Computed values

Formula	Space group	Method	Calculated bandgap energy [eV]
CsMgScSe$_{3}$	P2$_{1}$/m	DFT-HSE06	2.8